DFT results

CaO(110) covered by Ta(110) by r2SCAN+rVV10 with HSE06 band edges -> Schottky barrier height for electrons 1.20 eV
PtGe₂ contact on InAlAs₂(110) by r2SCAN with HSE06 band edges (remark: this method failed a lab check: a barrier's change between two contacts on one III–V crystal; this method failed a lab check: a barrier's change between two nitrides or other such compounds on Si or Ge) -> Schottky barrier height for electrons 0.82 eV, Schottky barrier height for holes 0.54 eV
LuB₂ contact on H-terminated diamond(110) by r2SCAN with HSE06 band edges (remark: this method failed its lab check) -> Schottky barrier height for electrons 4.47 eV, Schottky barrier height for holes 0.82 eV
Ca₅Si₃ contact on Si(001), with segregated F by r2SCAN with HSE06 band edges (remark: this method failed its lab check) -> Schottky barrier height for electrons 0.92 eV, Schottky barrier height for holes 0.20 eV
Nb₂AlC contact on GaP(001) by r2SCAN with HSE06 band edges (remark: this method failed its lab check) -> Schottky barrier height for electrons 0.98 eV, Schottky barrier height for holes 1.25 eV
TaN(101̄1) [P6̄m2] on top of monoclinic Y₂S₃(101̄) by r2SCAN+rVV10 with HSE06 band edges (remark: this method failed a lab check: a barrier's change between two metals on one substrate) -> Schottky barrier height for electrons 0.03 eV, Schottky barrier height for holes 2.31 eV
cubic HfN(100) on top of triclinic HfZrO₄(001) [baddeleyite (001)] by r2SCAN+rVV10 with HSE06 band edges (remark: this method failed a lab check: a barrier's change between two metals on one substrate) -> Schottky barrier height for electrons 0.47 eV, Schottky barrier height for holes 4.90 eV
NbRh3 on c-BN(001) by r2SCAN with HSE06 band edges (remark: this method failed its lab check) -> Schottky barrier height for electrons 3.44 eV, Schottky barrier height for holes 2.34 eV
Nb3Ir on Si(111) by r2SCAN with HSE06 band edges (remark: this method failed its lab check) -> Schottky barrier height for electrons 0.31 eV, Schottky barrier height for holes 0.81 eV
D88 Ti₅Si₃(101̄1) on top of tetragonal PbTiO₃(100) by r2SCAN+rVV10 with HSE06 band edges (remark: this method failed a lab check: a barrier's change between two metals on one substrate) -> Schottky barrier height for electrons 0.40 eV, Schottky barrier height for holes 2.46 eV
Ta2B on 6H-SiC(0001) by r2SCAN with HSE06 band edges (remark: this method failed its lab check) -> Schottky barrier height for electrons 0.61 eV, Schottky barrier height for holes 2.30 eV
Nb₃Rh contact on Si(111) by r2SCAN with HSE06 band edges (remark: this method failed its lab check) -> Schottky barrier height for electrons 0.44 eV, Schottky barrier height for holes 0.68 eV